formula, symmetry, system, method, remark, result
alpha-quartz SiO2, P3221, "C on Si's site next to Ge on Si's site, charge 0, C1 symmetry, atom: the defect's C, with 4 O as neighbours", DFT (r2SCAN), -, on-site IFC along the stiffest principal axis (rest of the lattice fixed) 42.4 eV/Å²; on-site force constant along the intermediate principal axis (all other atoms fixed) 37.9 eV/Å²; self-force constant along the softest principal axis with the rest of the lattice frozen 36.5 eV/Å²
"reactant-side complex (gas-phase ligand exchange, RhF6 + SiH2Cl2 → RhClF5 + SiH2ClF)", -, spin multiplicity 4, ωB97X-D3(BJ), -, S − S(separated reactants) at 298 K and 1 bar -119.5 J/(mol K); sum of Hirshfeld charges on the atoms of the first reactant -0.33 e; Nα − Nβ on the first reactant fragment 2.00
monolayer MoS2 with 2.9 Cl per nm² adsorbed, -, "reaction 1/2 Cl2(g) → Cl(surface), surface unit cell of 1.40 nm²", rev-vdW-DF2//r2SCAN+rVV10, "not checked against measurements; a rebuilt layer, which a real surface needn't reach; this coverage is unstable against its neighbours, or a lower structure was missed", mean ΔE_rxn from zero up to this coverage 0.53 eV
bare Co(0001) slab, -, "reaction MoCl5 → MoCl4* + Cl* at a full inhibitor layer of acetic acid (bound by AcOH → C2H3O2* + ½ H2; 6.8 per nm²), 1.47 nm² surface unit cell", r2SCAN+rVV10, "not checked against measurements; a product has no bond to the surface, and might desorb; the inhibitors move aside, over an unknown barrier", "reaction energy before product desorption, relative to the separated reactants -1.45 eV"
water-solvated [Ir(OH)4(H2O)2] complex, -, "octahedral, S = 1/2", B3LYP-D4/C-PCM with no outer waters, -, max. harmonic vib. freq. 3776 cm-1
gaseous Cu(C10H11O2)2 (C10H11O2 has SMILES CC(C)c1cccc([O-])c(=O)c1), -, "from the crystal with space group P21/c, 2 formula units per primitive cell", r2SCAN on an unrelaxed geometry taken from a crystal, -, energy of the S = 3/2 state relative to the S = 1/2 state 220 kJ/mol
"Si(001)-(2×1):H surface with SB steps of the rebonded type, bare only at the reaction site", -, "reaction H2O(g) → OH* + H* (dissociative adsorption) at the two atoms of the upper terrace's last dimer (bare Si and bare Si), surface cell area 4.73 nm²", transition-state theory on HSE06-D3(BJ)//r2SCAN+rVV10, r2SCAN+rVV10 missed its lab check on barriers, "log10 of the surface reaction rate constant in s⁻¹, starting from the adsorbed state, at 1000 °C 12.2"
"La,Ga-codoped polar orthorhombic (Pca2_1) Hf0.5Zr0.5O2 with La on 6.25% and Ga on 6.25% of the cation sites and compensating vacancies on 3.12% of the O sites", -, "zero external stress, random alloy modelled by one Hf14Zr14La2Ga2O62 SQS", r2SCAN+rVV10, -, "mean static dielectric constant at fixed strain 23.1; static dielectric tensor component ε11 at fixed strain, with 1 along the long axis a 21.2; static dielectric tensor component ε22 at constant strain 23.0; low-frequency dielectric constant along [001], the polar axis, at constant strain 25.1"